[CHGNet 0.3.0 (machine-learned potential)] Rh3Mo2 in P-3m1, at 15 GPa: average volume per atom = 14.2 A^3/atom
[DFT (PBEsol)] InBa2SbO6 in P4/mmm: average volume per atom = 14.3 A^3/atom